DFT results

Calculations on Li on Ga's site next to a vacancy of N in wurtzite GaN (space group P63mc) (charge 0, spin 1/2, about Cs symmetry, nucleus: Ga with 4 N at 1.93 to 1.98 Å, 3.09 Å from the atom with the most spin, mean of 2 alike) with r²SCAN on HSE06 geometries (remark: this charge is never the stable one; rough, as it's sensitive to the k-mesh; the isotropic part lacks core polarization; in a test radical the isotropic part was over 25% off the all-electron value) yield a Fermi contact term for ⁶⁹Ga of 31.2 MHz and a dipolar hyperfine coupling T(⁶⁹Ga) (A∥ = A_iso + 2T) of 2.34 MHz.
With DD-PBE0 on HSE06 geometries, we obtain for Al on Ga's site next to Be on Ga's site in beta-Ga2O3 (space group C2/m) (charge 0, spin 1/2, on the Ga site with 4 O at a mean 1.84 Å and the Ga site with 6 O at a mean 2.00 Å, about C1 symmetry, nucleus: Ga with 6 O at 1.92 to 2.08 Å, 2.08 Å from the atom with the most spin, the higher in isotropic coupling's size of 2 such) (remark: the isotropic part lacks core polarization) a Fermi contact term for ⁶⁹Ga of -52.1 MHz and a dipolar hyperfine coupling T(⁶⁹Ga) (A∥ = A_iso + 2T) of -0.92 MHz.
With PBEsol on HSE06 geometries, we obtain for a complex of Zn-site Li and Zn-site Mg in IGZO (space group P2/m) (Ga and Zn ordered in rows, charge +1, spin 1, about Cs symmetry, nucleus: Ga with 5 O at 1.87 to 2.12 Å, 1.92 Å from the atom with the most spin, mean of 2 alike) (remark: the isotropic part lacks core polarization) a Fermi contact term for ⁶⁹Ga of -34.4 MHz and a dipolar hyperfine coupling T(⁶⁹Ga) (A∥ = A_iso + 2T) of -0.49 MHz.
With DFT-HSE06, we obtain for a complex of a Ga-on-As antisite defect and H at an interstitial site in gallium arsenide (charge 0, spin 1/2, about Cs symmetry, nucleus: Ga with 4 As at 2.45 to 2.46 Å, 6.08 Å from the atom with the most spin) (remark: the isotropic part lacks core polarization) a Fermi contact term for ⁶⁹Ga of 34.3 MHz and a dipolar hyperfine coupling T(⁶⁹Ga) (A∥ = A_iso + 2T) of 7.43 MHz.